Simulation summary

gaseous Ir(MeCp)(chd), name: (1,3-cyclohexadiene)(methylcyclopentadienyl)iridium by G0W0@ωB97X-D3(BJ)//ωB97X-D3(BJ) (remark: not checked against measurements) -> binding energy of occupied level 25 (counted from the highest, with levels of like energy grouped) 27.2 eV